DFT results

Task: estimate the PBEsol ΔSCF on r2SCAN+rVV10 geometries result for a surface Ga atom (bonded to 4 O, and to N of the adsorbate; 2.0 Å below the adsorbate-free surface's top heavy atom) beside intact adsorbed In(NMe2)3 on bare amorphous InGaZnO4 (coverage 0.86 per nm²) (remark: its lab check passed, but had no case like this; one small patch, and a learned potential made the glass).
Answer: core-level Ga 2p3/2 binding-energy shift (relative to the substrate's own line) 0.17 eV